tetragonal BaTiO3, uniaxial strain ∥ [100]: -2%
functional: GGA-PBEsol
total energy per atom referenced to zero strain: 3.827 meV per atom
uniaxial stress σ (positive in tension): -4.839 GPa

tetragonal BaSrHf2O6 in P4/mmm, ε_biax = +2% in the (001) plane
functional: GGA-PBE
mean in-plane normal stress in the tension-positive convention: 6.623 GPa

cinnabar-type HgSe in P3121
functional: GGA-PBEsol
lowest Γ-point phonon frequency excluding acoustic modes (imaginary reported as negative): 25.63 1/cm

rhombohedral AgCu3Ni2Sn2 in R3m
functional: GGA-PBE
cell parameter a: 4.370 Å
unit-cell edge length c: 21.50 Å
ρ_calc: 9.151 g/cm³
mean nearest-neighbour distance: 2.613 Å
min. Sn–1NN distance: 2.611 Å
first-shell Sn bond distance (max.): 3.229 Å

tetragonal KLaSn2O6 in P4/mmm
functional: PBEsol+SOC
remark: doubtful
harmonic mean of the directional hole effective masses: 1.890 mₑ

1T-SnSe2, uniaxial strain ∥ [1-100]: -1.5%
functional: GLLB-SC
theoretical band gap: 0.79 eV
experiment: unstrained SnSe2 (CdI2 type (C6), P-3m1): band gap = 1.0 eV (indirect)

tetragonal SnSi4Ge5 in I-4m2, uniaxial strain ∥ [110]: +0.5%
functional: PET-MAD-S 1.6 (machine-learned potential)
total energy per atom referenced to zero strain: 0.159 meV per atom
uniaxial stress σ (positive in tension): 0.429 GPa

monoclinic TiSiN2O in Cc, ε_biax = +2.4% in the (010) plane
functional: B3LYP
theoretical smallest valence-to-conduction band gap at the same k-point: 3.958 eV

monoclinic W3TaGe2Si6 in C2/m
functional: SevenNet-l3i5 (machine-learned potential)
remark: without LO-TO splitting
highest optical phonon frequency at Γ: 419 1/cm

cubic BaSrZrTiO6 in F-43m, ε_biax = -2% in the (001) plane
functional: B3LYP
theoretical band gap: 4.25 eV

Mn3AuZn2 in Cmmm, -1.6% uniaxial strain along [001]
functional: MACE-MPA-0 (machine-learned potential)
total energy per atom referenced to zero strain: 0.627 meV per atom
uniaxial stress σ (positive in tension): -0.813 GPa

tetragonal NaAgCl2 in P4/mmm
functional: GGA-PBEsol
theoretical smallest valence-to-conduction band gap at the same k-point: 3.283 eV

fluorite CdF2 in Fm-3m
functional: GGA-PBEsol
compression modulus: 110 GPa
experiment: bulk modulus = 106 GPa

Cs2NaAuCl6 in I4/mmm, at 6 GPa
functional: PBE+D3
average electron effective mass: 0.72 mₑ

tetragonal VSbO3 in P4mm
functional: rev-vdW-DF2
remark: not the ground state
ρ_calc: 6.052 g/cm³
mean nearest-neighbour distance: 1.989 Å
cell parameter a: 3.996 Å
unit-cell edge length c: 3.792 Å
average V-site bond length (5 nearest neighbors): 1.964 Å

rhombohedral LiBS2 in R3m, P = 6 GPa
functional: GGA-PBE
mean atomic volume: 14.2 Å^3/atom

CdMn2Te3 in P-3m1
functional: HSEsol
largest on-site spin moment: 4.449 μB

TaCr2 in P63/mmc, +1.2% biaxial strain in the (11-20) plane
functional: GGA-PBE
lattice strain Δd/d0 of the (11-20) planes: -1.175 %

MgO in Fm-3m
functional: GGA-PBEsol
theoretical band gap: 4.65 eV
experiment: band gap = 7.7 eV (direct, optical)

monoclinic SnSiO4 in P2
functional: GGA-PBEsol
min. Si–1NN distance: 1.627 Å
first-shell Si bond distance (max.): 1.653 Å

Re2ZnAl in P4/mmm
functional: SevenNet-l3i5 (machine-learned potential)
ΔHf: 0.13 eV/atom

rhombohedral Y3InN4 in R-3m
functional: GGA-PBE
mean atomic volume: 14.3 Å^3/atom

tetragonal Pb2HfZrO6 in I4mm, ε_biax = -2% in the (110) plane
functional: r²SCAN
cell parameter a: 5.816 Å
unit-cell edge length c: 8.283 Å
ρ_calc: 9.253 g/cm³
mean nearest-neighbour distance: 2.124 Å
min. Hf–1NN distance: 1.966 Å
first-shell Hf bond distance (max.): 2.154 Å

Na2VO3 in Cmc21
functional: r²SCAN0
theoretical band gap: 4.11 eV